tetragonal CrMg$_{30}$SrO$_{32}$ in P4/mmm | r²SCAN+U shifted to the HSE06 gap | index of refraction at 589 nm for light polarized perpendicular to the c-axis 1.72 | n$_{c}$(589 nm) 1.73
C1 Cl1 Na1 O2 in C2/m, No. 12 | r²SCAN shifted to the HSE06 gap | b-axis refractive index at 589 nm 1.45 | principal index of refraction at λ = 589 nm with vibration direction 55° from c 1.45 | RI at 589 nm (vibration direction 31° from a) 1.68
tetragonal HgLi$_{2}$GeSe$_{4}$ in I-42m | r²SCAN+rVV10 shifted to the HSE06 gap | index of refraction at 589 nm for light polarized perpendicular to the c-axis 2.95 | n$_{c}$(589 nm) 2.83
orthorhombic RuAgNa$_{2}$F$_{8}$ in Cmmm | r²SCAN shifted to the HSE06 gap | refractive index n along [100] at λ = 589 nm 3.08 | b-axis refractive index at 589 nm 1.60 | n$_{c}$(589 nm) 0.12
orthorhombic RbCs$_{2}$PO$_{4}$ in Imm2 | r²SCAN shifted to the HSE06 gap | refractive index n along [100] at λ = 589 nm 1.64 | b-axis refractive index at 589 nm 1.63 | n$_{c}$(589 nm) 1.64
monoclinic Sc$_{2}$Gd$_{2}$BI$_{5}$ in C2/m | r²SCAN+rVV10 shifted to the HSE06 gap | b-axis refractive index at 589 nm 1.77 | n (λ = 589 nm, E nearly ⊥ bc) 2.72 | principal index of refraction at λ = 589 nm with vibration direction 6° from c 2.68
triclinic TeBr$_{2}$ in P1 | r²SCAN+rVV10 shifted to the HSE06 gap | principal index of refraction at λ = 589 nm with vibration direction 17° from c 3.21 | refractive index n at 14° from [010] (λ = 589 nm) 3.41 | RI at 589 nm (vibration direction 32° from a) 5.55
monoclinic Mo$_{4}$Bi$_{2}$LiRbO$_{16}$ in C2/c | r²SCAN shifted to the HSE06 gap + SOC | b-axis refractive index at 589 nm 2.28 | principal index of refraction at λ = 589 nm with vibration direction 16° from c 2.29 | RI at 589 nm (vibration direction 19° from a) 2.36
monoclinic CsTmP$_{4}$O$_{12}$·6H$_{2}$O in C2/c | r²SCAN shifted to the HSE06 gap | b-axis refractive index at 589 nm 1.54 | RI at 589 nm (vibration direction 34° from a) 1.55 | principal index of refraction at λ = 589 nm with vibration direction 35° from c 1.55
trigonal ULiCsCl$_{6}$ in P312 | r²SCAN+U shifted to the HSE06 gap | index of refraction at 589 nm for light polarized perpendicular to the c-axis 1.65 | n$_{c}$(589 nm) 1.64
orthorhombic AuCsSe$_{2}$ in Cmcm | r²SCAN+rVV10 shifted to the HSE06 gap | refractive index n along [100] at λ = 589 nm 1.82 | b-axis refractive index at 589 nm 2.58 | n$_{c}$(589 nm) 3.33
C20H14Te2 in C2/c | r²SCAN+rVV10 shifted to the HSE06 gap | RI at 589 nm (vibration direction 24° from a) 1.88 | b-axis refractive index at 589 nm 2.21 | principal index of refraction at λ = 589 nm with vibration direction 50° from c 2.31
monoclinic Zn$_{2}$MgK$_{2}$Se$_{4}$ in C2/m | r²SCAN+rVV10 shifted to the HSE06 gap | principal index of refraction at λ = 589 nm with vibration direction 8° from c 2.30 | b-axis refractive index at 589 nm 2.36 | n (λ = 589 nm, E nearly ⊥ bc) 2.39
triclinic CaBi$_{6}$O$_{20}$As$_{4}$ in P-1 | r²SCAN shifted to the HSE06 gap + SOC | refractive index n at 23° from [010] (λ = 589 nm) 2.14 | RI at 589 nm (vibration direction 63° from a) 2.18 | principal index of refraction at λ = 589 nm with vibration direction 37° from c 2.20
BaCa2CdBr8 in P2/m | r²SCAN+rVV10 shifted to the HSE06 gap | principal index of refraction at λ = 589 nm with vibration direction 30° from c 1.84 | RI at 589 nm (vibration direction 31° from a) 1.85 | b-axis refractive index at 589 nm 1.87
orthorhombic ScY$_{3}$S$_{6}$ in Pnnm | r²SCAN shifted to the HSE06 gap | refractive index n along [100] at λ = 589 nm 2.87 | b-axis refractive index at 589 nm 2.91 | n$_{c}$(589 nm) 2.86
CsInPo2 in I4/mcm | r²SCAN shifted to the HSE06 gap + SOC | index of refraction at 589 nm for light polarized perpendicular to the c-axis 2.82 | n$_{c}$(589 nm) 3.65
triclinic C$_{22}$H$_{27}$CoO$_{6}$Ti in P1 | r²SCAN+rVV10 shifted to the HSE06 gap | principal index of refraction at λ = 589 nm with vibration direction 28° from c 1.78 | RI at 589 nm (vibration direction 37° from a) 1.82 | refractive index n at 53° from [010] (λ = 589 nm) 1.85
monoclinic WTiAgO$_{6}$ in C2/c | r²SCAN shifted to the HSE06 gap | principal index of refraction at λ = 589 nm with vibration direction 46° from c 5.64 | b-axis refractive index at 589 nm 2.94 | RI at 589 nm (vibration direction 44° from a) 3.26
hexagonal K$_{3}$SiNO$_{3}$F$_{6}$ in P6$_{3}$/mmc | r²SCAN shifted to the HSE06 gap | index of refraction at 589 nm for light polarized perpendicular to the c-axis 1.50 | n$_{c}$(589 nm) 1.39
NaGeTaO5 in C2/c | r²SCAN shifted to the HSE06 gap | refractive index at 589 nm normal to the bc plane 1.86 | b-axis refractive index at 589 nm 1.87 | n$_{c}$(589 nm) 1.97
LaCl2F in C2/c | r²SCAN shifted to the HSE06 gap | b-axis refractive index at 589 nm 1.73 | principal index of refraction at λ = 589 nm with vibration direction 10° from c 1.75 | RI at 589 nm (vibration direction 30° from a) 1.80
Ni5Sb(PO4)6 in R3 | r²SCAN+U shifted to the HSE06 gap | index of refraction at 589 nm for light polarized perpendicular to the c-axis 1.34 | n$_{c}$(589 nm) 1.93
tetragonal Nb$_{2}$CuLaO$_{7}$Br in P4/mmm | r²SCAN shifted to the HSE06 gap | index of refraction at 589 nm for light polarized perpendicular to the c-axis 2.80 | n$_{c}$(589 nm) 2.40
monoclinic Al$_{5}$AgSe$_{8}$ in C2 | r²SCAN shifted to the HSE06 gap | principal index of refraction at λ = 589 nm with vibration direction 31° from c 2.51 | RI at 589 nm (vibration direction 31° from a) 2.52 | b-axis refractive index at 589 nm 2.53
Li4SnGeO6 in C2 | r²SCAN shifted to the HSE06 gap | refractive index along c* at a wavelength of 589 nm 1.79 | refractive index n along [100] at λ = 589 nm 1.83 | b-axis refractive index at 589 nm 1.83
monoclinic TcGdLi$_{4}$O$_{6}$ in C2 | r²SCAN shifted to the HSE06 gap | RI at 589 nm (vibration direction 10° from a) 1.80 | index of refraction at 589 nm almost perpendicular to the ab-plane 2.10 | b-axis refractive index at 589 nm 3.01
Ca2CeO4 in Pbam | r²SCAN shifted to the HSE06 gap | refractive index n along [100] at λ = 589 nm 1.97 | b-axis refractive index at 589 nm 2.02 | n$_{c}$(589 nm) 2.01
orthorhombic OsTe$_{2}$ in Pnnm | r²SCAN shifted to the HSE06 gap | refractive index n along [100] at λ = 589 nm 5.18 | b-axis refractive index at 589 nm 4.78 | n$_{c}$(589 nm) 4.45
monoclinic PaIn$_{2}$TlCl$_{8}$ in P2/m | r²SCAN+rVV10 shifted to the HSE06 gap | RI at 589 nm (vibration direction 23° from a) 2.03 | b-axis refractive index at 589 nm 2.34 | principal index of refraction at λ = 589 nm with vibration direction 38° from c 2.60
LiSr2AgO4 in P4/mmm | r²SCAN shifted to the HSE06 gap | index of refraction at 589 nm for light polarized perpendicular to the c-axis 2.41 | n$_{c}$(589 nm) 1.88
monoclinic V$_{3}$Ba$_{2}$O$_{9}$ in P2$_{1}$ | r²SCAN+U shifted to the HSE06 gap | n (λ = 589 nm, E nearly ⊥ bc) 1.97 | b-axis refractive index at 589 nm 2.02 | principal index of refraction at λ = 589 nm with vibration direction 3° from c 2.04